{"formula": "gaseous Si(NEt2)", "case": "name: (diethylamido)silicon", "xc": "binary-encounter-Bethe (BEB) theory on G0W0 levels//ωB97X-D3(BJ)", "remark": "this method missed its lab check", "peak total electron-impact ionization cross section [Å²]": 18.1}
{"formula": "gaseous In(allyl)Me", "case": "name: (allyl)(methyl)indium", "xc": "binary-encounter-Bethe (BEB) theory on G0W0 levels//ωB97X-D3(BJ)", "remark": "this method missed its lab check", "peak total electron-impact ionization cross section [Å²]": 16.8}
{"formula": "gaseous Pd(OAc)", "case": "name: (acetato)palladium", "xc": "binary-encounter-Bethe (BEB) theory on G0W0 levels//ωB97X-D3(BJ)", "remark": "not checked against measurements", "peak total electron-impact ionization cross section [Å²]": 15.1, "electron energy at the peak of the ionization cross section [eV]": 84}
{"formula": "gaseous PtI2", "case": "name: platinum diiodide", "xc": "binary-encounter-Bethe (BEB) theory on G0W0 levels//ωB97X-D3(BJ)", "remark": "not checked against measurements", "peak total electron-impact ionization cross section [Å²]": 17.6, "electron energy at the peak of the ionization cross section [eV]": 58}
{"formula": "gaseous SbBr2(NH2)", "case": "name: amidodibromoantimony", "xc": "binary-encounter-Bethe (BEB) theory on G0W0 levels//ωB97X-D3(BJ)", "remark": "this method missed its lab check", "peak total electron-impact ionization cross section [Å²]": 16.0}
{"formula": "gaseous GaMe2(SiMe3)", "case": "name: dimethyl(trimethylsilyl)gallium", "xc": "binary-encounter-Bethe (BEB) theory on G0W0 levels//ωB97X-D3(BJ)", "remark": "this method missed its lab check", "peak total electron-impact ionization cross section [Å²]": 23.7}
{"formula": "gaseous Al(MeCp)Me", "case": "name: methyl(methylcyclopentadienyl)aluminium", "xc": "binary-encounter-Bethe (BEB) theory on G0W0 levels//ωB97X-D3(BJ)", "remark": "this method missed its lab check", "peak total electron-impact ionization cross section [Å²]": 22.1}
{"formula": "gaseous Mg(O2CH)2", "case": "name: bis(formato)magnesium", "xc": "binary-encounter-Bethe (BEB) theory on Hartree-Fock orbitals with an ωB97M-V threshold", "remark": "this method missed its lab check", "peak total electron-impact ionization cross section [Å²]": 10.3}